DFT results

amorphous Si2N2O with NH2, OH and NH at 1.7, 3.4 and 3.4 per nm² respectively, recoil ejection of O from the surface, PKA: O with 2 O–Si bonds to the surface, depth from topmost atom: 2.79 Å, E_PKA = 17.06 eV, direction: outward normal, cell: 1.18 nm², temperature: 0 K, one trajectory / r2SCAN molecular dynamics (remark: a learned potential made the glass) / O kinetic energy perpendicular to the surface at 43.6 fs 2.31 eV / O kinetic energy perpendicular to the surface at 52.6 fs 2.11 eV
rearranged form of fluorinated wurtzite ZnO(10-10), with F, recoil ejection of O from the surface, PKA: O with 3 O–Zn bonds to the surface, depth from topmost atom: 1.73 Å, E_PKA = 7.284 eV, direction: outward normal, cell: 1.34 nm², temperature: 0 K, one trajectory / r2SCAN molecular dynamics / O kinetic energy perpendicular to the surface at 5.88 fs 6.25 eV / O kinetic energy perpendicular to the surface at 12.64 fs 3.93 eV / O kinetic energy perpendicular to the surface at 20.09 fs 2.00 eV / O kinetic energy perpendicular to the surface at 32.65 fs 1.11 eV / O kinetic energy perpendicular to the surface at 49 fs 0.63 eV / O kinetic energy perpendicular to the surface at 70 fs 0.41 eV